Simulation summary

[r2SCAN] Hf6Nb2MoIn3 (Cmmm) (remark: without LO-TO splitting): highest-frequency Γ mode without LO–TO splitting = 197 cm⁻¹
[PET-OMAD-S (machine-learned potential)] CdSiP2 (I-42d), +0.5% uniaxial strain along [100] (remark: without LO-TO splitting): highest-frequency Γ mode without LO–TO splitting = 472 cm⁻¹
[PBEsol] Ca₂PtSe (#123) (remark: without LO-TO splitting): highest-frequency Γ mode without LO–TO splitting = 205 cm⁻¹
[PBEsol] ordered BaIn₀.₅Al₁.₅ (#8) (remark: without LO-TO splitting): highest-frequency Γ mode without LO–TO splitting = 273 cm⁻¹